Simulation summary

* GaPd2Sr (#166): r2SCAN-L density of states within about 0.4 eV of the Fermi level 0.407 states/eV per atom
* Nb5Ba2O9 (#123), nitrogen dopant on an oxygen site (site 4 of 4), 1 of 18 replaced: r2SCAN meta-GGA density of states within about 0.4 eV of the Fermi level 0.185 states/eV per atom
* PbIr2Y5 (#69): BEEF-vdW density of states within about 0.4 eV of the Fermi level 0.960 states/eV per atom
* Pt14VTa (#123), neutral vanadium antisite on the platinum site (site 5 of 5), 32 atoms/cell: r2SCAN+D3(BJ) density of states within about 0.4 eV of the Fermi level 0.824 states/eV per atom, spin polarisation near the Fermi level 18.17 %, largest spin moment on one atom 1.508 μB
* MgHf2Pd9 (P4/mmm): TM density of states within about 0.4 eV of the Fermi level 0.545 states/eV per atom
* MoBaO3 (#194): optPBE-vdW density of states within about 0.4 eV of the Fermi level 0.376 states/eV per atom
* MgSr3N (#166), fluorine dopant on a nitrogen site, 1 of 7 replaced: r2SCAN+D4 density of states within about 0.4 eV of the Fermi level 0.693 states/eV per atom
* BiAs3 (#166), neutral arsenic monovacancy, 32 atoms/cell: r2SCAN meta-GGA (remark: doubtful: it relaxed to a cell whose proportions differ from the given one's by over 8%) density of states within about 0.4 eV of the Fermi level 0.193 states/eV per atom
* Nb6WCN6 (Cm), P substituting for N (site 3 of 6), 1 in 12: r2SCAN meta-GGA density of states within about 0.4 eV of the Fermi level 0.137 states/eV per atom
* Cu9NiPt2 (#164): optB88-vdW density of states within about 0.4 eV of the Fermi level 0.543 states/eV per atom
* V5S4 (#87), carbon dopant on a sulfur site, 1 of 12 replaced: r2SCAN+SOC density of states within about 0.4 eV of the Fermi level 0.598 states/eV per atom
* V2Nb3CN4 (#156), tantalum dopant on a niobium site (site 1 of 3), 1 of 12 replaced: GGA-PBEsol density of states within about 0.4 eV of the Fermi level 0.392 states/eV per atom